{"formula": "Hf₃NbMn₈", "sg": "P3m1", "xc": "r²SCAN", "density [g/cm³]": 9.47, "energy above competing phases [meV/atom]": -1, "cohesive energy [eV/atom]": 4.44, "states at Fermi level [per eV per atom]": 0.52}